Calculated properties

OH-terminated amorphous SiO$_{2}$ (4.1 OH nm⁻²), TiBr4 adsorbed, surface cell area 1.45 nm²; transition-state theory on rev-vdW-DF2//r2SCAN+rVV10 (remark: not checked against measurements; one patch of a glass that a learned potential made; the reference surface relaxed to a lower form; the slab has a lower form); activation energy of non-dissociative desorption at 250 °C (Arrhenius): 0.49 eV; base-10 logarithm of the rate constant for desorption of the intact molecule in s⁻¹ at 150 °C: 11.6; base-10 logarithm of the rate constant for desorption of the intact molecule in s⁻¹ at 250 °C: 12.7
Ga vacancy near the interface of Al2O3 on GaN(0001), 6.1 Å into GaN from interface 1, Ga-polarity (0001) face of GaN touching Al$_{2}$O$_{3}$, 4 bonds to N; HSE06 (remark: one site in one model; this method missed its lab check); (-1/-2) charge transition level above the VBM of amorphous Al$_{2}$O$_{3}$: 2.21 eV; (-1/-2) charge transition level below the CBM of amorphous Al$_{2}$O$_{3}$: 3.23 eV; ε(-2/-3) − E$_{VBM}$, GaN: 2.23 eV; depth of the (-2/-3) level below the GaN conduction band minimum: 0.98 eV; (-2/-3) charge transition level above the VBM of amorphous Al$_{2}$O$_{3}$: 2.60 eV; (-2/-3) charge transition level below the CBM of amorphous Al$_{2}$O$_{3}$: 2.84 eV
Sb_Si in NbSi$_{2}$(10-12) (Si-terminated, top-plane site); BEEF-vdW on rescaled rev-vdW-DF2 geometries (remark: the same calculation in rev-vdW-DF2 missed its lab check on pure metals); E$_{form}$(Sb_Si) with respect to SbH$_{3}$(g) − 3/2 H$_{2}$(g) and solid Si: -1.94 eV; segregation energy E$_{seg}$ with respect to the same type of site at a depth of 4.1 Å (negative if this site is favoured): -2.06 eV
NH2 adsorbed on GaN(0001), with OH on three in four of the top Ga atoms and H2O on the rest, coverage 0.95 per nm², intact; ωB97M-V//r2SCAN+rVV10 (remark: not checked against measurements; the slab has an unscreened polarization field; the surface is metastable, as it has a lower form); E$_{ads}$ (negative for stable adsorption): -0.27 eV
a-InGaZnO (In:Ga:Zn = 2:1:1), O atom (bonded to 1 In and 2 Ga; 2.79 Å from the defect) at an O vacancy (charge +2; the missing O was bonded to 1 In, 1 Ga and 2 Zn; nearest metals Zn at 1.9 Å, Ga at 2.0 Å, In at 2.0 Å, Zn at 2.7 Å and Zn at 3.7 Å); r2SCAN (remark: such values missed their lab check; a learned potential made the glass; includes a lasting rearrangement of the glass); ¹⁷O quadrupolar coupling constant C_Q: 5.16 MHz; quadrupolar asymmetry parameter η$_{Q}$: 0.89
β-Si$_{3}$N$_{4}$(0001) with surface group densities of 6.0 nm⁻² (OH) and 6.0 nm⁻² (NH), reaction O-H* + Ru(dmpd)2 → O-Ru(dmpd)* + Hdmpd (Ru(dmpd)2 = bis(2,4-dimethylpentadienyl)ruthenium), 1.50 nm² supercell, gas pressure 10 Pa; transition-state theory on r2SCAN+rVV10 (remark: this method missed its lab check on sticking probabilities; a lower path may exist; the saddle may be that of another motion; the slab has a lower form); base-10 logarithm of the per-site net rate in s⁻¹ at 150 °C, assuming no competing reactions: -5.4; base-10 logarithm of the per-site net rate in s⁻¹ at 250 °C, assuming no competing reactions: -3.5; base-10 logarithm of the per-site net rate in s⁻¹ at 350 °C, assuming no competing reactions: -2.9; base-10 logarithm of the per-site net rate in s⁻¹ at 450 °C, assuming no competing reactions: -2.6
amorphous Ga-Zn oxide (Ga:Zn = 1:2), Zn atom (bonded to 4 O; 3.91 Å from the defect) at an O vacancy (charge 0; the missing O was bonded to 2 Ga and 1 Zn; nearest metals Ga at 1.6 Å, Ga at 1.6 Å, Zn at 2.9 Å, Zn at 3.4 Å and Zn at 3.4 Å); r2SCAN (remark: not checked against measurements; a learned potential made the glass; includes a lasting rearrangement of the glass; with the core hole its sign may differ); initial-state zinc 1s core-electron binding energy minus its mean value in the film without defects: -0.16 eV; Zn 1s binding energy shift in the initial-state approximation, relative to the same atom without the defect: -0.30 eV
free-standing (110) slab of polar orthorhombic (Pca21) ZrO$_{2}$ with 8 cation layers, polar axis along c, 3 NH$_{3}$ adsorbed on each surface per 37 Å² cell; r2SCAN+rVV10 (remark: not checked against measurements); avg. Bader charge of surface O (CN = 3): -1.32 e; mean metal–ligand bond length of surface OH species attached to 1 metal centre: 2.07 Å; average Bader charge of surface OH bonded to 1 cation: -0.72 e